DFT results

crystal	space group	functional	formation energy [eV per atom]
SnGeSi2O8	P1	DFT (PBEsol)	-2.17